{"formula": "LuYO3", "sg": "P3m1", "case": "+2.4% uniaxial strain along [0001], other dimensions held", "xc": "HSE06@PBE", "calculated smallest direct gap [eV]": 6.070}
{"formula": "ordered Hg0.5Cd0.5S0.5Te0.5", "sg": "R3m", "case": "-1.5% biaxial strain in the (10-10) plane", "xc": "LDA", "volume [Å³ per atom]": 28}
{"formula": "Sn2GeSiO8", "sg": "C2/m", "xc": "PBEsol", "volume [Å³ per atom]": 10}
{"formula": "ordered Mg0.5Cd0.5Ge0.5Si0.5O3", "sg": "R3", "xc": "PET-MAD-S 1.6 (machine-learned potential)", "volume [Å³ per atom]": 10}
{"formula": "wurtzite boron phosphide", "case": "+1% biaxial strain in the (0001) plane, other dimensions held", "xc": "SCAN", "hole mass (harmonic mean over directions) [m_e]": 0.353, "energy relative to the unstrained cell [meV/atom]": 3.444, "mean in-plane stress, positive in tension [GPa]": 4.770}
{"formula": "SnSiO4", "sg": "Cmmm", "case": "on the lattice of TiSiO4", "xc": "PBEsol", "static dielectric constant": 11}
{"formula": "CaPb2I6", "sg": "P3m1", "xc": "HSE06@PBE", "calculated band gap [eV]": 3.0}
{"formula": "ordered Hf0.2Zr0.8O2", "sg": "I4/m", "xc": "PBE", "lattice constant a [Å]": 8.083, "lattice constant c [Å]": 5.112, "density [g/cm³]": 6.994, "mean distance to the nearest neighbour [Å]": 2.210, "shortest distance from O to its first shell of neighbours [Å]": 2.208, "longest distance from O to its first shell of neighbours [Å]": 2.217}
{"formula": "ordered RuGe0.75Si0.25", "sg": "R3", "xc": "r2SCAN", "formation energy [eV per atom]": -0.4}
{"formula": "2H-silicon carbide", "sg": "P63mc", "case": "started as wurtzite", "observed": "band gap = 3.33 eV (2H)", "xc": "GW (G₀W₀@PBE)", "calculated band gap [eV]": 3.1}
{"formula": "Nb3HfN4", "sg": "R-3m", "xc": "PET-MAD-S 1.6 (machine-learned potential)", "elastic constant C44 [GPa]": 163.6}
{"formula": "β-quartz-type beryllium fluoride", "xc": "GLLB-SC", "remark": "doubtful", "hole mass (harmonic mean over directions) [m_e]": 3.807}
{"formula": "PtCo6Fe", "sg": "P4/mmm", "case": "+0.75% biaxial strain in the (110) plane", "xc": "PET-OMat-S (machine-learned potential)", "energy relative to the unstrained cell [meV/atom]": 1.426, "mean in-plane stress, positive in tension [GPa]": 2.566}
{"formula": "TiPbCu2O4", "sg": "I-4m2", "xc": "PBE", "formation energy [eV per atom]": -1.3}
{"formula": "Ba2PCl", "sg": "R-3m", "case": "-1.5% biaxial strain in the (10-10) plane", "xc": "HSE06@PBE", "calculated band gap [eV]": 1.7}
{"formula": "AlGa2As3", "sg": "Imm2", "xc": "GFN1-xTB (tight binding)", "volume [Å³ per atom]": 23}